{"compound": "SiO2 (amorphous, low density)", "system": "one HF molecule, most stable site in a single supercell, center 2.49 Å from the nearest unperturbed host atom, shortest guest–host distance d(H–O) = 1.59 Å", "method": "r2SCAN on r2SCAN+rVV10 geometries", "remark": "not checked against measurements; the glass is a bond-switching model", "ΔE_sol (free gas → dissolved state, negative if exothermic) [eV]": -0.41}
{"compound": "an extra Mo atom in amorphous W36Si14N50", "system": "relaxed from the largest voids, mean over sites", "method": "RPBE on r2SCAN geometries", "remark": "not checked against measurements; a learned potential made the glass; the glass settled further at some sites", "solution energy relative to bulk Mo [eV]": 0.69}
{"compound": "porous methylated silica glass (SiCOH) containing two CH3 groups per three Si (modeled by Si27C18O45H54)", "system": "one triplet O2 molecule, most stable site in a single supercell, center 3.1 Å from the nearest unperturbed host atom, shortest guest–host distance d(O–H) = 2.83 Å", "method": "r2SCAN+rVV10", "remark": "not checked against measurements; the glass is a bond-switching model; the search can miss sites where the gas takes an electron or reacts", "ΔE_sol (free gas → dissolved state, negative if exothermic) [eV]": -0.23, "zero-point correction to the dissolution energy [eV]": 0.02}
{"compound": "additional copper atom in the amorphous Y2O3 matrix", "system": "defect charge +1, EF at mid-gap, mean over cells (lowest-energy site in each)", "method": "r2SCAN+rVV10 on r2SCAN geometries", "remark": "not checked against measurements; a learned potential made the glass; the glass settled further in some cells", "solution energy relative to bulk Cu [eV]": 0.16, "solution energy relative to an isolated Cu atom [eV]": -3.97}
{"compound": "amorphous Si4O5N2 network", "system": "one Cl2 molecule, most stable site in a single supercell, center 2.72 Å from the nearest unperturbed host atom, shortest guest–host distance d(Cl–O) = 2.82 Å", "method": "rev-vdW-DF2 on r2SCAN+rVV10 geometries", "remark": "not checked against measurements; a learned potential made the glass; for the intact gas, which may also react with the glass", "ΔE_sol (free gas → dissolved state, negative if exothermic) [eV]": 0.21}
{"compound": "amorphous HfSiO4", "system": "one triplet O2 molecule, at one cell's lowest site, centred 2.65 Å from the nearest atom of the undisturbed glass, closest contact O to O 2.74 Å", "method": "rev-vdW-DF2 on r2SCAN+rVV10 geometries", "remark": "not checked against measurements; a learned potential made the glass; the search can miss sites where the gas takes an electron or reacts", "ΔE_sol (free gas → dissolved state, negative if exothermic) [eV]": -0.04}
{"compound": "TiB2", "space_group": "No. 191", "system": "Cu-for-Ti substitution (Cu_{Ti}), chemical potentials bounded by the elemental phases or spontaneous vacancy formation, competing compounds not considered", "method": "optB86b-vdW on r2SCAN geometries", "remark": "not checked against measurements; may not be converged with the cell's size", "E_sol(Cu), Ti-rich, μ_Cu = E_bulk(Cu) [eV]": 5.07, "E_sol(Cu), B-rich, μ_Cu = E_bulk(Cu) [eV]": 1.78}
{"compound": "interstitial Zn atom in a-SiOₓ (x = 1.5)", "system": "defect charge +1, EF at mid-gap, mean over cells (lowest-energy site in each)", "method": "r2SCAN", "remark": "not checked against measurements; the glass is a bond-switching model", "solution energy relative to bulk Zn [eV]": 2.83, "solution energy relative to an isolated Zn atom [eV]": 1.35}